formula	symmetry	system	functional	substitution energy [eV]
NbCo4Ni	F-43m	W substituting for Nb, 1 in 4	r²SCAN+rVV10	1.05